AuNiCd$_2$Pb$_2$ (space group F222) by PBE (remark: doubtful) => density of states within about 0.2 eV of the Fermi level 0.538 states/eV per atom
Rb$_2$PbSnBr$_6$ (space group P4/mmm), on the lattice of Rb2PbSnI6 by PBE => mean distance to the nearest neighbour 3.371 Å, mean distance from the Br site to its 2 nearest neighbours 3.168 Å